{"compound": "ZnIn2S2TeSe", "space_group": "P1", "method": "DFT-LDA", "remark": "doubtful: it includes the strain energy of another functional's geometry", "mixing energy relative to ZnIn2S2Se2 and ZnIn2S2Te2 in the P1 structure [meV per atom]": 2.829}